Calculated properties

Q: What does transition-state theory on RPBE with r2SCAN+rVV10's prefactor give for Co/W(2 ML)/Ta(110) (single adatom, pseudomorphic film) (remark: not checked against measurements; the added element's arrangement is assumed)?
A: The hopping rate per path in the easiest direction at 25 °C is 2000 s⁻¹, the hopping rate per path in the easiest direction at 100 °C is 130000 s⁻¹, the hopping rate per path in the easiest direction at 250 °C is 1.5e+07 s⁻¹ and the hopping rate per path in the easiest direction at 400 °C is 2.1e+08 s⁻¹.

Q: What does optB88-vdW//rev-vdW-DF2 give for the surface reaction Si3H8* → SiH3SiHSiH3* + H* on NiSi (111), Ni/Si-terminated, carrying 1.9 EtCp per nm² beforehand (1.54 nm² cell) (remark: the same calculation in rev-vdW-DF2 missed its lab check on clean surfaces' barriers)?
A: The activation energy from the adsorbed reactant is 0.02 eV, the reverse E_a relative to isolated adsorbed products is 1.51 eV and the transition-state energy relative to the gas-phase reactant is -0.61 eV.

Q: What does r2SCAN on r2SCAN+rVV10 geometries give for an O atom (in O3Ru; bonded to Ru, and to In of the surface) of reacted RuO4 (split into O3Ru (on In and P) and O (on In and P)) on pristine InP(110) (coverage 0.68 per nm²) (remark: other products may be lower; less sure, as electrons probably drifted into a level that the hole pulls down)?
A: The QTAIM charge of O in the presence of the core hole, including the hole's charge is -0.58 e and the extra electrons in the adsorbate's Bader volumes with the core hole relative to the ground state (overestimate of charge transfer) is 0.62.

Q: What does r2SCAN+rVV10 give for one Sr atom on free-standing monolayer 1T-ZrS2 with two S vacancies, one in each face and as close as they can be (remark: not checked against measurements; the empty opening is metastable; assumes that the spin changes freely)?
A: The energy barrier for passing through the monolayer from the landing site is 1.62 eV.

Q: What does RPBE give for interstitial C at the coincidence interface of B20 CoSi(001) with TiN(001) (one solute atom per 0.77 nm², matched at 4:9 surface cells, rotated by 0°, TiN strained by -2.4% and -2.4%) (remark: not checked against measurements; an idealized interface, with no sites tried inside the TiN; the interface was relaxed in a higher electronic state)?
A: The energy of the solute at its most stable segregation site minus that at an interstitial site in bulk CoSi is -2.75 eV.

Q: What does r2SCAN on r2SCAN+rVV10 geometries give for a freestanding (001)-oriented HfO2 thin film 6 cation layers thick, cut from the ferroelectric orthorhombic Pca2_1 phase (polar axis c, with 2 H2O taken up on each face per 26 Å² cell, faces named by its polarization as cut) (remark: not checked against measurements; the film left that phase as it relaxed, and what it became depends on the search)?
A: The surface excess energy per unit area relative to the parent crystal and gaseous H2O at 0 K, averaged over both sides is -0.200 J m-2 and the ΔE vs. bulk m-phase (P21/c) and free H2O at 0 K is 7.2 meV per cation.

Task: estimate the DFT-r2SCAN result for interstitial H in amorphous In-Ga-Mg oxide (In:Ga:Mg = 1:1:1) (154-atom sample no. 1) (remark: a learned potential made the glass; the activation energy is too high, to judge by measurements on In-Ga-Zn oxides; corrected for the glass's own relaxation).
Answer: long-range migration enthalpy E_m from the ground-state site, q = +1 1.29 eV

Q: What does rev-vdW-DF2 give for ring opening of adsorbed cyclo[CCH(O)CH2CH2CCHCHCH] to CHCHCCH(O)CH2CH2CCH* on Rh(100)?
A: The r‡(C–C), breaking bond is 1.91 Å, the modulus of the imaginary harmonic frequency of the transition structure on a rigid slab is 558 cm-1, the net Bader charge of the adsorbate at the transition state is -0.94 e and the ZPE correction to E_a,fwd is -0.07 eV.

Task: estimate the transition-state theory with Eckart tunneling on r2SCAN-D4//ωB97X-D3(BJ) result for the vapor-phase conversion of SiH2ICH2CH3 and Zn(C2H5)2 into SiH2(CH2CH3)2 and Zn(C2H5)I by exchange of ligands (remark: not checked against measurements).
Answer: log₁₀ of the second-order rate constant (cm³ molecule⁻¹ s⁻¹) in the infinite-pressure limit at 100 °C -26.3, log₁₀ of the second-order rate constant (cm³ molecule⁻¹ s⁻¹) in the infinite-pressure limit at 200 °C -24.1, log₁₀ of the second-order rate constant (cm³ molecule⁻¹ s⁻¹) in the infinite-pressure limit at 300 °C -22.7 and log₁₀ of the second-order rate constant (cm³ molecule⁻¹ s⁻¹) in the infinite-pressure limit at 400 °C -21.7

Task: estimate the HSE06 on r2SCAN geometries result for an O atom (bonded to 4 In; 3.39 Å from the defect) at an O vacancy (charge +2; the missing O was bonded to 3 In and 1 Zn; nearest metals In at 2.0 Å, Zn at 2.4 Å, In at 2.5 Å, In at 2.6 Å and Zn at 3.2 Å) in indium zinc oxide (amorphous, 2 In per 1 Zn) (remark: such values missed their lab check; a learned potential made the glass; the sign means little, as η is near 1).
Answer: electric quadrupole coupling constant C_Q of the O-17 nucleus 2.01 MHz

Q: What does ωB97M-V//ωB97X-D3(BJ) give for the gas-phase dissociation BMe2(NC4H8)⁺ → BMe2⁺ + NC4H8 (ligand: pyrrolidino) (remark: not checked against measurements)?
A: The reaction energy for dissociation at 0 K is 3.06 eV.

Q: What does DD-RSH-CAM give for an interstitial Pt atom in ordered Hf0.5Zr0.5O2 in P21, No. 4 (an ordered alloy) (remark: the guest may have taken a host atom's site)?
A: The nearest-neighbor Pt-Hf distance (charge state -2) is 2.44 Å and the nearest-neighbor Pt-Zr distance (charge state -4) is 2.41 Å.